Calculated properties

According to r2SCAN meta-GGA, Ba$_3$Be$_3$As$_2$PH$_3$ (R3, No. 146) has an atomic volume of 18 A^3/atom.